Simulation summary

formula, space group, case, functional, remark, result
Ca3 Mo2 O7, Cmc2_1, "neutral vacancy on the molybdenum sublattice, Mo-rich", r2SCAN meta-GGA, -, E_form 1.62 eV
V3SeCl7, P3m1, (10-12) surface, r2SCAN meta-GGA, may be polar, surface formation energy 0.19 J m⁻²
Gd10 S19, P4_2/n, -, HSE06 hybrid DFT, -, calculated direct gap E_g^dir 1.24 eV
Cu2 Ge1 S1 Te3 Zn1, Cm, -, r2SCAN+rVV10, -, bulk modulus B_0 63 GPa
Ga2 S1 Te2, Imm2, -, r2SCAN+rVV10, -, bulk modulus B_0 31 GPa
O6 Pb1 Sb2, P-31m, -, r2SCAN meta-GGA, -, elongation of the equilibrium crystal habit 1; flatness of the equilibrium crystal habit 2.3; dominant facet family's share of the equilibrium crystal shape (ECS) area 42 %; ⟨γ⟩_Wulff 0.72 J m⁻²; 5 nm particle formation energy -1.458 eV/atom; sphericity of the Wulff shape 0.84
Ir1 Ti1 Zr1, Imma, (121) surface, r2SCAN meta-GGA, -, surface formation energy 2.34 J m⁻²
As1 Co1 V1, Pnma, -, r2SCAN meta-GGA, -, magnetic moment 0.00 μB/atom